Calculated properties

At the r2SCAN, harmonic level, Co6BeSi12 in C2/m (element: Be) shows a r2SCAN rms vibrational amplitude of Be per Cartesian direction at 298 K of 0.143 Å.